Task: estimate the r²SCAN result for Pt4Pd2La2Si (space group I4/mmm, no. 139).
Answer: average volume of lanthanum atoms by Bader partitioning 18.9 Å³, average volume of palladium atoms by Bader partitioning 18.4 Å³, average volume of platinum atoms by Bader partitioning 21.8 Å³ and average volume of silicon atoms by Bader partitioning 8.5 Å³

Task: estimate the r²SCAN result for Al2NiY6 (space group P-62m, no. 189).
Answer: average volume of yttrium atoms by Bader partitioning 21.0 Å³, average volume of nickel atoms by Bader partitioning 33.6 Å³ and average volume of aluminum atoms by Bader partitioning 39.9 Å³

Q: What does r²SCAN give for Ba2MgAl3Sn4 (space group P-4m2)?
A: The average volume of barium atoms by Bader partitioning is 28.9 Å³, the average volume of magnesium atoms by Bader partitioning is 8.8 Å³, the average volume of aluminum atoms by Bader partitioning is 17.6 Å³ and the average volume of tin atoms by Bader partitioning is 40.0 Å³.

Task: estimate the r²SCAN result for Sn2PtPdSr (space group P4/nmm, no. 129).
Answer: average volume of strontium atoms by Bader partitioning 19.4 Å³, average volume of palladium atoms by Bader partitioning 25.0 Å³, average volume of platinum atoms by Bader partitioning 25.7 Å³ and average volume of tin atoms by Bader partitioning 23.1 Å³

Task: estimate the r²SCAN result for ZnAuZrHf (space group Amm2, no. 38).
Answer: average volume of hafnium atoms by Bader partitioning 16.5 Å³, average volume of zirconium atoms by Bader partitioning 16.3 Å³, average volume of gold atoms by Bader partitioning 25.4 Å³ and average volume of zinc atoms by Bader partitioning 18.7 Å³

Q: What does r²SCAN give for MoNd2Te4O14 (space group P-1, no. 2)?
A: The average volume of neodymium atoms by Bader partitioning is 15.9 Å³, the average volume of molybdenum atoms by Bader partitioning is 11.2 Å³, the average volume of tellurium atoms by Bader partitioning is 19.6 Å³ and the average volume of oxygen atoms by Bader partitioning is 15.5 Å³.

Q: What does r²SCAN+rVV10 give for In2HgNa2Cl6 (space group C2/m, no. 12)?
A: The average volume of sodium atoms by Bader partitioning is 9.5 Å³, the average volume of mercury atoms by Bader partitioning is 42.5 Å³, the average volume of indium atoms by Bader partitioning is 22.1 Å³ and the average volume of chlorine atoms by Bader partitioning is 33.9 Å³.

Q: What does r²SCAN give for Ga2ZnAuBa (space group I-4m2, no. 119)?
A: The average volume of barium atoms by Bader partitioning is 25.9 Å³, the average volume of gold atoms by Bader partitioning is 26.5 Å³, the average volume of zinc atoms by Bader partitioning is 18.8 Å³ and the average volume of gallium atoms by Bader partitioning is 20.6 Å³.

Q: What does r²SCAN+U give for Cu3CaO4 (space group Cmmm, no. 65)?
A: The average volume of calcium atoms by Bader partitioning is 11.5 Å³, the average volume of copper atoms by Bader partitioning is 11.4 Å³ and the average volume of oxygen atoms by Bader partitioning is 12.6 Å³.

Task: estimate the r²SCAN result for PtNi3 (space group I4/mmm, no. 139).
Answer: average volume of nickel atoms by Bader partitioning 10.3 Å³ and average volume of platinum atoms by Bader partitioning 16.7 Å³

Task: estimate the r²SCAN result for InAg9Ca2 (space group R-3m, no. 166).
Answer: average volume of calcium atoms by Bader partitioning 14.9 Å³, average volume of silver atoms by Bader partitioning 21.4 Å³ and average volume of indium atoms by Bader partitioning 27.6 Å³

Q: What does r²SCAN+U give for sarcopside-type Fe3P2O8?
A: The average volume of iron atoms by Bader partitioning is 10.4 Å³, the average volume of phosphorus atoms by Bader partitioning is 2.8 Å³ and the average volume of oxygen atoms by Bader partitioning is 14.4 Å³.

Task: estimate the r²SCAN result for Er2Ni2Al (space group Immm).
Answer: average volume of erbium atoms by Bader partitioning 16.6 Å³, average volume of nickel atoms by Bader partitioning 20.7 Å³ and average volume of aluminum atoms by Bader partitioning 15.4 Å³

Q: What does r²SCAN give for AuIr3LaB (space group P6/mmm, no. 191)?
A: The average volume of lanthanum atoms by Bader partitioning is 19.4 Å³, the average volume of iridium atoms by Bader partitioning is 18.1 Å³, the average volume of gold atoms by Bader partitioning is 19.1 Å³ and the average volume of boron atoms by Bader partitioning is 6.1 Å³.

Task: estimate the r²SCAN result for CoNbB (space group P-62m, no. 189).
Answer: average volume of niobium atoms by Bader partitioning 11.9 Å³, average volume of cobalt atoms by Bader partitioning 10.9 Å³ and average volume of boron atoms by Bader partitioning 10.1 Å³

Q: What does r²SCAN give for GaZnPr (space group P63/mmc, no. 194)?
A: The average volume of praseodymium atoms by Bader partitioning is 22.2 Å³, the average volume of zinc atoms by Bader partitioning is 20.1 Å³ and the average volume of gallium atoms by Bader partitioning is 25.0 Å³.